Simulation summary

Cl1 Cu2 N2 Sc1 [P6̄m2] | r2SCAN+SOC | electronic density of states near the Fermi level (within about 0.4 eV): 0.780 states/eV per atom
W2MoGeSi5 [Cm] | DFT (PBEsol) | electronic density of states near the Fermi level (within about 0.2 eV): 0.099 states/eV per atom
La1 Te3, Vac_La× in a sheet, 32-atom cell | DFT (PBE) (remark: doubtful) | workfunction: 5.08 eV
Ca1 In2 Si2 [P2], As_Si (5-fold site), 1 in 12 | DFT (PBEsol) | electronic density of states near the Fermi level (within about 0.4 eV): 0.205 states/eV per atom
Bi1 Fe2 O6 Ti1 [R3], Co_Fe (6-fold site), 1 in 8 | DFT (PBEsol) (remark: not the ground state) | electronic density of states near the Fermi level (within about 0.4 eV): 0.514 states/eV per atom | spin polarisation of the electronic states near the Fermi level: -74.33 % | total spin magnetic moment of the cell: 34.97 μB | largest local magnetic moment (spin contribution): 3.524 μB
ordered Sn₀.₅Si₀.₅O₂ [C222₁], N_O (site 1 of 2), 1 in 16 | hybrid DFT (HSE06) | calculated energy gap between occupied and unoccupied states: 3.128 eV | total spin magnetic moment of the cell: 1 μB | largest local magnetic moment (spin contribution): 0.603 μB
cubic SrF₂, Ba_Sr, 1 in 8 | HSE06@PBE | calculated largest Eg near the Fermi energy: 8.981 eV | calculated energy gap between occupied and unoccupied states: 8.981 eV
Pd1 Pt1 S2 [P2/m] | DFT (PBE) (remark: without LO-TO splitting) | highest optical phonon frequency at Γ: 431 cm-1
MoRu [Pm-3m], (110) surface, 6.6 Å film | r2SCAN+D3(BJ)-ATM (remark: doubtful) | net magnetic moment μ: 0.31 μ_B/atom
Hf2GeSi3N8 [Pm] | DFT (PBEsol) (remark: doubtful) | hole conductivity effective mass (directional harmonic mean): 1.532 mₑ
Hf1 Ta1 Te4 [P3̄m1] | r2SCAN+rVV10 | electronic density of states near the Fermi level (within about 0.4 eV): 0.411 states/eV per atom
Mg1 O6 Zn5(101̄0) [P31m], 9.9 Å film | HSE06@PBE | calculated min. direct gap: 3.227 eV
S8 Ta1 W3 [P6̄m2] | PBE+D3(BJ) | unit-cell parameter a: 3.191 Å | unit-cell edge length c: 24.13 Å
B20 RuSi(001), 9.4 Å film | DFT (PBEsol) | E_surf: 2.42 J/m^2
B1 N1 [P6̄m2], freestanding sheet, 4 layers | rVV10 (remark: doubtful) | valence band maximum below the vacuum level: 5.91 eV
Ga1 Sb1, thin film exposing the (110) face, about 9 Å thick | DFT (PBE) | electron affinity (EA): 4.01 eV
Ga1 Rh1 Th1 [P31m], Th_Rh× (next to 3 Ga and 6 Th), 27-atom cell, from the pure elements | DFT (r2SCAN) | E_form: 4.63 eV
Al1 Mo1 Si1 [P3₂12] | DFT (PBE) | electronic density of states near the Fermi level (within about 0.4 eV): 0.452 states/eV per atom
ordered Mg₀.₅Zn₀.₅Te [P3m1], Vac_Te× (next to 4 Zn), 32-atom cell | DFT (PBE) | avg. 1NN radial relaxation around the defect (+ outward, − inward): -0.053 Å | maximum host-atom displacement: 1.543 Å
NbW2Mo2 [C2/m] | MACE-MPA-0 (machine-learned potential) | cell volume per atom: 16.3 Å³/atom
Bi2 Sb2 Se3 Te3 [Pm] | PBE+D3(BJ) | crystal density: 7.101 g/cc | average nearest-neighbor distance ⟨dNN⟩: 2.914 Å | unit-cell parameter a: 7.219 Å | lattice parameter b: 4.208 Å | unit-cell edge length c: 10.09 Å | cell angle beta (conventional cell): 102.2 °
Sr2HfZrO6 [I4/m] | LAK (remark: doubtful) | hole conductivity effective mass (directional harmonic mean): 2.259 mₑ
rock-salt YS [Fm3̄m], Vac_Y×, 32-atom cell | DFT (LDA) | electronic density of states near the Fermi level (within about 0.4 eV): 0.426 states/eV per atom
Ge1 Pb2 Si8 Sn1 [Cm] | MACE-MPA-0 (machine-learned potential) | K0: 65 GPa